DFT results

We ran AM05 on Cr2Hf2C3 (R3m) (+1% biaxial strain in the (10-10) plane) and found that its theoretical electronic band gap is 0.00 eV.

When thortveitite-type indium pyrosilicate is calculated with TPSS, the formation energy is -2.32 eV atom⁻¹.

When CuAl2PSe2 (I-4m2) is calculated with r²SCAN, the formation energy is -0.75 eV atom⁻¹.

We ran PBEsol on WPO4F (C2/c) and found that its DOS within ~0.4 eV of EF is 0.700 states/eV per atom.

We ran vdW-DF-cx on Sc2Zn (I4/mmm) (remark: doubtful: it includes the strain energy of another functional's geometry) and found that its formation energy is -0.23 eV atom⁻¹.

When TaW4Cr4 (I4/mmm) (at 9 GPa) is calculated with HSE06, the atomic volume is 13.7 Å3/atom.

We ran PBEsol+DMFT on K2MgCoH6 (P-3m1) and found that its largest local d moment surviving at long times in the paramagnet is 0.281 μ_B, its max. instantaneous d moment is 1.230 μ_B and its quasiparticle mass enhancement is 1.292.

We ran PBEsol on W2Nb2C3 (C2/m) and found that its formation energy is -0.30 eV atom⁻¹.